Simulation summary

[HISS] N on O's site near the interface of amorphous HfO2 on amorphous InGaZn4O7, 6.7 Å into the amorphous InGaZn4O7 from interface 1 (remark: one site in one model; shallow levels aren't counted; includes a wider rearrangement of the stack): stable charge with the Fermi level at the VBM of amorphous InGaZn4O7 = 3 e, stable charge with the Fermi level at the CBM of amorphous InGaZn4O7 = -1 e
[HISS] N_O near the a-Al2O3/a-InGaZn4O7 interface, 6.4 Å into the amorphous InGaZn4O7 from interface 1 (remark: one site in one model; shallow levels aren't counted; includes a wider rearrangement of the stack): stable charge with the Fermi level at the VBM of amorphous InGaZn4O7 = 3 e, stable charge with the Fermi level at the CBM of amorphous InGaZn4O7 = -1 e